Computed values

* MgTi5Sb2O16 (space group Cmmm): r2SCAN with independent particles and HSE06's gap, where absorption reaches 1 per μm (remark: 0.57 eV above the gap) threshold energy hν for an absorption coefficient of 1 per micron 4.05 eV
* rhombohedral rubidium germanium triiodide (space group R3m): r2SCAN+rVV10 with independent particles and r2SCAN+rVV10's gap, where absorption reaches 1 per μm threshold energy hν for an absorption coefficient of 1 per micron 0.92 eV
* Sr4SnTe5 (space group Imm2), gap: HSE06, wavelength: 589, thickness: 500: r2SCAN with independent particles and HSE06's gap, where absorption reaches 1 per μm threshold energy hν for an absorption coefficient of 1 per micron 1.31 eV
* K2CuP (space group Cmcm), gap: own, wavelength: 589, thickness: 500: r2SCAN+rVV10 with independent particles and r2SCAN+rVV10's gap, where absorption reaches 1 per μm (remark: by direct transitions alone, 0.33 eV above the indirect gap) threshold energy hν for an absorption coefficient of 1 per micron 1.62 eV
* Na4Te3 (space group R-3m): r2SCAN+rVV10 with independent particles and HSE06's gap, where absorption reaches 1 per μm (remark: by direct transitions alone, 0.53 eV above the indirect gap) threshold energy hν for an absorption coefficient of 1 per micron 1.94 eV
* RbBe2F5 (space group C2), gap: HSE06, wavelength: 589, thickness: 500: r2SCAN with independent particles and HSE06's gap, where absorption reaches 1 per μm (remark: by direct transitions alone, 0.09 eV above the indirect gap) threshold energy hν for an absorption coefficient of 1 per micron 9.54 eV
* cadmium tin diphosphide chalcopyrite, gap: HSE06, wavelength: 589, thickness: 500: r2SCAN with independent particles and HSE06's gap, where absorption reaches 1 per μm threshold energy hν for an absorption coefficient of 1 per micron 1.26 eV
* Sr6HgRe12O48 (space group P422), gap: HSE06, wavelength: 420, thickness: 500: r2SCAN with independent particles and HSE06's gap, where absorption reaches 1 per μm (remark: by direct transitions alone, 0.28 eV above the indirect gap) threshold energy hν for an absorption coefficient of 1 per micron 3.81 eV